Simulation summary

Compound; Symmetry; Theory; Interband ε2 (0.5 eV); Interband ε2 (0.75 eV); Interband ε2 (1 eV); Interband ε2 (1.25 eV); Interband ε2 (1.5 eV); Interband ε2 (2 eV)
GaZn6Ca12; #204; DFT-r2SCAN; 105; 43; 31; 27; 21; 9.1
In6Zr5Mg; #12; DFT-r2SCAN; 57; 37; 26; 22; 22; 19